Calculated properties

According to r2SCAN + SOC, Tl2SeCl2F4 [I4/mmm] has a VB spin splitting of 0.00 meV, a linear spin-splitting coefficient for holes of 0.00 eV Å, a conduction-band spin splitting Δ_c of 0.00 meV and a coefficient α of the linear-in-k spin splitting in the conduction band of 0.00 eV Å.

At the r2SCAN + SOC level, trigonal F7 In3 Se1 [P3m1, No. 156] shows a VB spin splitting of 0.00 meV, a conduction-band spin splitting Δ_c of 0.00 meV and a coefficient α of the linear-in-k spin splitting in the conduction band of 0.11 eV Å.